Computed values

At the r²SCAN level, rhombohedral BaBrNSr (R3m) shows a net moment of 0.00 μB per atom.